| compound | space group | theory | remark | cross-section at the first peak of the S K edge by the Bethe-Salpeter equation [Mb] |
|---|---|---|---|---|
| BaPdS2 | Cmcm, #63 | the Bethe-Salpeter equation for an X-ray absorption spectrum (on r2SCAN's bands) | - | 0.19 |
| Y4MgS7 | Cm | the Bethe-Salpeter equation for an X-ray absorption spectrum (on r2SCAN's bands) | at one of S's 7 sites | 0.16 |
| Sm3CuSiS7 | P63 | the Bethe-Salpeter equation for an X-ray absorption spectrum (on r2SCAN's bands) | at one of S's 3 sites | 0.23 |
| orthorhombic indium monosulfide | - | the Bethe-Salpeter equation for an X-ray absorption spectrum (on r2SCAN's bands) | - | 0.24 |
| Pr3Si2S8I | C2/c | the Bethe-Salpeter equation for an X-ray absorption spectrum (on r2SCAN's bands) | at one of S's 4 sites | 0.28 |
| chalcopyrite copper gallium sulfide | - | the Bethe-Salpeter equation for an X-ray absorption spectrum (on r2SCAN's bands) | - | 0.26 |
| Ag2AlBS4 | I-4, #82 | the Bethe-Salpeter equation for an X-ray absorption spectrum (on r2SCAN's bands) | - | 0.27 |
| KNaSO4 | P3m1, #156 | the Bethe-Salpeter equation for an X-ray absorption spectrum (on r2SCAN's bands) | at one of S's 2 sites | 1.36 |
| Ba2Cu3VS6 | C2/c, #15 | the Bethe-Salpeter equation for an X-ray absorption spectrum (on r2SCAN's bands) | - | 0.27 |
| Sc2SeS2 | Immm, #71 | the Bethe-Salpeter equation for an X-ray absorption spectrum (on r2SCAN's bands) | - | 0.19 |
| K2Cu2ThS4 | C2/m, #12 | the Bethe-Salpeter equation for an X-ray absorption spectrum (on r2SCAN's bands) | at one of S's 2 sites | 0.17 |
| GaPSe2S2 | C2, #5 | the Bethe-Salpeter equation for an X-ray absorption spectrum (on r2SCAN's bands) | - | 0.32 |
| cobalt sulfarsenide | Pca21, #29 | the Bethe-Salpeter equation for an X-ray absorption spectrum (on r2SCAN's bands) | - | 0.31 |
| Cu2GaBS4 | I-4, #82 | the Bethe-Salpeter equation for an X-ray absorption spectrum (on r2SCAN's bands) | - | 0.23 |
| TlCuZrS3 | Cmcm, #63 | the Bethe-Salpeter equation for an X-ray absorption spectrum (on r2SCAN's bands) | at one of S's 2 sites | 0.17 |
| potassium lanthanum sulfide | R-3m, #166 | the Bethe-Salpeter equation for an X-ray absorption spectrum (on r2SCAN's bands) | - | 0.21 |